Calculated properties

Compound, System, Functional, Remark, Result
gaseous HfF(OH)2, name: fluorodihydroxohafnium, ωB97M-V//ωB97X-D3(BJ), not checked against measurements, vertical ionization energy 7.14 eV; adiabatic ionization energy 6.87 eV; vertical electron affinity EA_v 0.54 eV; EA_ad 0.68 eV; vertical photodetachment energy of the anion 1.19 eV
gaseous In(vinyl), name: vinylindium, CCSD(T)//ωB97X-D3(BJ), not checked against measurements, vertical ionization energy 7.77 eV; adiabatic ionization energy 7.56 eV; vertical electron affinity EA_v 0.14 eV; EA_ad 0.24 eV; vertical photodetachment energy of the anion 0.24 eV
gaseous AlCl2(NiPr2), name: dichloro(diisopropylamido)aluminium, B2GP-PLYP-D3(BJ)//ωB97X-D3(BJ), -, vertical ionization energy 8.47 eV
gaseous MoO2Cl(NEt2), name: chloro(diethylamido)dioxomolybdenum, B2GP-PLYP-D3(BJ)//ωB97X-D3(BJ), not checked against measurements, vertical ionization energy 9.33 eV; vertical electron affinity EA_v 0.27 eV; EA_ad 1.35 eV; vertical photodetachment energy of the anion 2.19 eV
gaseous SiH(NSi2H6), name: (disilylamido)hydridosilicon, ωB97M-V//ωB97X-D3(BJ), not checked against measurements, vertical ionization energy 8.78 eV; adiabatic ionization energy 8.17 eV; vertical electron affinity EA_v 0.40 eV; EA_ad 0.71 eV; vertical photodetachment energy of the anion 0.98 eV
gaseous Ti(NMe2)2, name: bis(dimethylamido)titanium, r2SCAN-D4//ωB97X-D3(BJ), not checked against measurements, vertical ionization energy 5.83 eV; adiabatic ionization energy 5.77 eV; vertical electron affinity EA_v 0.15 eV; EA_ad 0.19 eV; vertical photodetachment energy of the anion 0.23 eV
gaseous CH2NHMe, name: methylaminomethyl radical, B2GP-PLYP-D3(BJ)//ωB97X-D3(BJ), not checked against measurements, vertical ionization energy 6.54 eV
gaseous NiHCl, name: chlorohydridonickel, PBE0-D3(BJ)//ωB97X-D3(BJ), not checked against measurements, vertical ionization energy 10.94 eV; adiabatic IP (cation undergoes rearrangement) 8.27 eV; vertical electron affinity EA_v 2.19 eV; EA_ad 2.38 eV; vertical photodetachment energy of the anion 2.49 eV